Task: estimate the PBEsol result for VFeCoRh in Pmmm.
Answer: E_f -0.23 eV/atom

Q: What does SevenNet-0 (machine-learned potential) give for Ga2Zr6SO in Fm-3m, no. 225?
A: The E_f is -0.90 eV/atom.

Task: estimate the WC result for BaLaTi2O5 in P4/mmm, no. 123 (remark: doubtful: it includes the strain energy of another functional's geometry).
Answer: E_f -3.23 eV/atom

Q: What does MS2 give for VSi in Fm-3m, no. 225?
A: The E_f is 0.14 eV/atom.

Task: estimate the r2SCAN result for CaNi2Al in P4/mmm, no. 123.
Answer: E_f -0.22 eV/atom

Task: estimate the PBEsol result for Fe5Co4Ni in P4/mmm, no. 123.
Answer: E_f 0.00 eV/atom

Q: What does rev-vdW-DF2 give for VPdTe4 in Cm, no. 8?
A: The E_f is -0.28 eV/atom.

Task: estimate the SevenNet-l3i5 (machine-learned potential) result for Cr4CoRh in F-43m, no. 216.
Answer: E_f 0.04 eV/atom

Task: estimate the MS-B86bl result for disodium hexafluorotitanate in P-31m, no. 162.
Answer: E_f -3.08 eV/atom

Task: estimate the SevenNet-l3i5 (machine-learned potential) result for Li3TeS3F in R3m, no. 160.
Answer: E_f -1.23 eV/atom

Task: estimate the PBEsol result for HgPb4Se4Te in I4mm, no. 107.
Answer: E_f -0.38 eV/atom

Q: What does PBEsol give for Ba6Ni5O15 in R32, no. 155?
A: The E_f is -1.87 eV/atom.